{"compound": "ordered CdS0.75Se0.25", "space_group": "P3m1", "method": "PET-OMAD-S (machine-learned potential)", "volume [Å³ per atom]": 26}